1. bare Pt(111), ordered monolayer of the carboxylic acid C3H6O2 (R-COOH → RCOO* + ½ H2, R = ethyl), 3.75 molecules per nm², 1 per cell: rev-vdW-DF2 (remark: this kind of calculation missed its lab check; such changes were mostly too negative) work-function modification Δϕ due to the coating -1.92 eV
2. pristine NiAl(110), ordered monolayer of the phosphonic acid C12H27O3P (R-PO(OH)2 → RPO3* + H2, R = dodecyl), molecules packed at 3.46 per nm², 2 to a cell: BEEF-vdW on rev-vdW-DF2 geometries (remark: this kind of calculation missed its lab check; such changes were mostly too negative; the molecules pull a cation off the surface, and may etch it) work-function modification Δϕ due to the coating -1.23 eV